incoming F atom adsorbed on Ir(211) with 11.0 O per nm² already on the surface, 1.09 nm² of surface per periodic cell; rev-vdW-DF2 (remark: the search may have missed a lower arrangement of the layer); shortest bond from adsorbate F to surface Ir 2.14 Å